DFT results

We ran Stillinger-Weber (force field) on Hg1 S1 Se1 Zn1 [R3m] (at 4 GPa) and found that its lowest optical-branch frequency at the BZ center (negative for an imaginary mode) is 74.93 cm-1.
When S5 Sr1 Zn4 [R-3m] is calculated with PET-OMAD-S (machine-learned potential), the lowest optical-branch frequency at the BZ center (negative for an imaginary mode) is -84.16 cm-1.
We ran PBE+D3(BJ) on HgTe [P3221] and found that its lowest optical-branch frequency at the BZ center (negative for an imaginary mode) is 25.11 cm-1.
When Pb3Hf2SnO9 [P4/mmm] is calculated with SevenNet-l3i5 (machine-learned potential), the lowest optical-branch frequency at the BZ center (negative for an imaginary mode) is -103.2 cm-1.
When w-BN [P63mc] (-1.5% uniaxial strain along [0001]) is calculated with PBEsol+D3(BJ), the lowest optical-branch frequency at the BZ center (negative for an imaginary mode) is 469.2 cm-1 and the ⟨ε∞⟩ is 4.615. As measured, unstrained BN (zincblende, F-43m) has an electronic permittivity of 4.5.
We ran DFT (LDA) on CO2 (carbon dioxide) [P42/mnm] and found that its lowest optical-branch frequency at the BZ center (negative for an imaginary mode) is -577.1 cm-1.
When Cd3 Se1 Te2 [P3m1] (at 1.5 GPa) is calculated with PBE+D3, the lowest optical-branch frequency at the BZ center (negative for an imaginary mode) is 19.31 cm-1.
We ran PBE+D3 on rhombohedral bismuth(III) selenide and found that its lowest optical-branch frequency at the BZ center (negative for an imaginary mode) is 42.82 cm-1.
When CuGaO2 (copper gallium oxide) [P3m1] is calculated with SevenNet-0 (machine-learned potential), the lowest optical-branch frequency at the BZ center (negative for an imaginary mode) is 57.07 cm-1.
When LiC [Immm] (-2% biaxial strain in the (001) plane) is calculated with MACE-MPA-0 (machine-learned potential), the lowest optical-branch frequency at the BZ center (negative for an imaginary mode) is 247.7 cm-1.
We ran DFT-PBE on PtS2 (platinum disulfide) [Fd-3m] and found that its lowest optical-branch frequency at the BZ center (negative for an imaginary mode) is 90.86 cm-1.
When a two-dimensional (2D) nanosheet of VSe2 (vanadium diselenide) is calculated with DFT-PBE, the lowest optical-branch frequency at the BZ center (negative for an imaginary mode) is 138.3 cm-1.
When N8 Sn3 Zr3 [R-3m] is calculated with PET-OMat-S (machine-learned potential), the lowest optical-branch frequency at the BZ center (negative for an imaginary mode) is 84.01 cm-1.
We ran PBE+D3(BJ) on trigonal selenium (-3.6% equibiaxial strain in (0001)) and found that its lowest optical-branch frequency at the BZ center (negative for an imaginary mode) is 132.8 cm-1.
We ran DFT-PBE on HfSiC2 [R3m] and found that its lowest optical-branch frequency at the BZ center (negative for an imaginary mode) is 131.1 cm-1, its ⟨ε∞⟩ is 11.85 and its directionally averaged long-wavelength refractive index is 3.443.
When wurtzite ZnTe [P63mc] (-3% uniaxial strain along [0001], other dimensions held) is calculated with PET-OMat-S+D3(BJ) (machine-learned potential), the lowest optical-branch frequency at the BZ center (negative for an imaginary mode) is 21.51 cm-1.